Computed values

According to DFT-HSE06, N_O near the a-Al$_2$O$_3$/bixbyite In$_2$O$_3$(001) interface (at a depth of 2.5 Å from interface 1 in bixbyite In$_2$O$_3$) (remark: one site in one model; includes a wider rearrangement of the stack; an unsure charge correction; this method missed its lab check) has a transition level above valence band of bixbyite In2O3 (+5/+4) of 0.99 eV and a transition level above valence band of bixbyite In2O3 (+4/0) of 1.85 eV.